{"compound": "KBaRu2O6", "space_group": "Pmmm", "system": "on the lattice of KBaTi2O6", "method": "PBEsol", "magnetic moment [μ_B/atom]": 0.26}
{"compound": "kesterite CNTS", "method": "PBEsol", "magnetic moment [μ_B/atom]": 0.09}
{"compound": "MnZr3O", "space_group": "Pm-3m, cubic", "method": "AM05", "magnetic moment [μ_B/atom]": 0.54}
{"compound": "NiCu3", "space_group": "I4/mmm, tetragonal", "system": "lattice parameters set to Cu3Al values", "method": "WC", "magnetic moment [μ_B/atom]": 0.00}
{"compound": "Fe2SrO6", "space_group": "P-31m, trigonal", "method": "TPSS", "remark": "not the ground state", "magnetic moment [μ_B/atom]": 0.67}
{"compound": "AlFeCr2", "space_group": "Pmmm, orthorhombic", "system": "+2.4% biaxial strain in (001), no Poisson relaxation", "method": "SCAN+rVV10", "remark": "doubtful", "magnetic moment [μ_B/atom]": 0.37}
{"compound": "Ta2VTiO8", "space_group": "Imm2, orthorhombic", "method": "BEEF-vdW", "magnetic moment [μ_B/atom]": 0.25}
{"compound": "Heusler HfCo2Sn", "space_group": "Fm-3m", "expt.": "saturation moment per atom = 0.388 μB (L2_1)", "method": "r2SCAN", "magnetic moment [μ_B/atom]": 0.50}
{"compound": "Sn2Ir3CoSc6", "space_group": "I4mm, tetragonal", "method": "HSE06", "magnetic moment [μ_B/atom]": 0.08}
{"compound": "Ga4HgZnAg2Sm2", "space_group": "C222, orthorhombic", "method": "r2SCAN", "magnetic moment [μ_B/atom]": 1.17}
{"compound": "CaNi4O8", "space_group": "R-3m", "system": "-1% uniaxial strain along [0001]", "method": "v2-sregTM", "magnetic moment [μ_B/atom]": 0.15}
{"compound": "RuCaO4", "space_group": "I4_1/a, tetragonal", "system": "ε_biax = +1% in the (001) plane", "method": "PBEsol+SOC", "magnetic moment [μ_B/atom]": 0.00}